* V₃Ta₅ (space group P4/mmm, No. 123): PBEsol n at 193 nm 1.246
* Sr₂YScAu₄Zn₄ (space group C2/m, No. 12): HSE06 ΔHf -0.6 eV/atom
* TiCr₂Ag₉ (space group P4/mmm, No. 123), on the lattice of TiCr2Pt9: LDA net magnetic moment μ 0.9 μB/atom
* TaNi5Al4 (space group P4/mmm): MACE-MPA-0 (machine-learned potential) G_VRH 72.98 GPa, VRH Young's modulus 192.4 GPa, second-order elastic constant C11 229.7 GPa, second-order elastic constant C12 145.3 GPa, second-order elastic constant C13 152.1 GPa, second-order elastic constant C33 226.8 GPa
* ZnSn₂O₅ (space group C2/c, No. 15), on the lattice of ZnGe2O5: evGW0@PBEsol calculated Eg (direct) 3.776 eV
* Zr₂CoGe₂ (space group C2/m, No. 12), at 5 GPa: r²SCAN unit-cell edge length a 9.794 angstrom, cell length b 3.923 angstrom, lattice parameter c 9.534 angstrom, crystal density 7.899 g/cc, average distance from each atom to its closest neighbor 2.480 angstrom, shortest bond length from Co to its first coordination sphere 2.280 angstrom
* palladium(II) selenide (PdSe) (space group R3̄m, No. 166): optB88-vdW calculated band gap 0.0 eV [measured: PdSe (B34, P42/m): band gap = 0.2 eV (polycrystal, thermal gap, n-type)]
* Pb₂SeTe (space group P4/mmm, No. 123): GAM energy difference ΔE with respect to the Imma ordered configuration 9.785 meV atom⁻¹
* Pd4InSn2Sb (space group I4/mmm): PET-OMat-S (machine-learned potential) lowest ω_opt(Γ) (< 0 if imaginary) -95.84 cm-1
* La₄CoBi₂ (space group P2₁/m, No. 11): SevenNet-l3i5 (machine-learned potential) (remark: doubtful: it relaxed to a cell whose proportions differ from the given one's by over 8%) volume per atom 34 A^3/atom
* ScAuAl (space group P6̄2c, No. 190), +0.8% biaxial strain in the (10-10) plane: PET-OMat-S (machine-learned potential) E_strain 1.258 meV atom⁻¹, mean biaxial stress (tension positive) 1.263 GPa
* Ti₅Mg₂ (space group C2/m, No. 12), +2.25% uniaxial strain along [010]: MS0 calculated band gap 0.0 eV